Calculated properties

Compound & Space group & System & Method & Substitution energy [eV] \\
\hline
rhombohedral Al5 As3 Ga2 P4 & R3m, #160 & substitutional Se impurity at the P site (site 3 of 4), 1 out of 16 & SevenNet-0 (machine-learned potential) & -0.25 \\